Computed values

Task: estimate the r2SCAN result for Cu₂PbO₂ (C2/c, #15).
Answer: electron effective mass m* 0.41 m₀